amorphous SiO2 with 4.1 OH per nm², band of the rock of CH3 bonded to Si (the higher in wavenumber of 2 such; 2 modes per cell) at the reacting site after the step O-H* + SiMe3(OEt) → O-SiMe2(OEt)* + CH4, 1.5 nm² cell / r2SCAN+rVV10 (remark: such values missed their lab check in r2SCAN+rVV10; one small patch, and a learned potential made the glass; the product may have lower forms) / harmonic freq. (intensity-weighted avg.): 852 cm^-1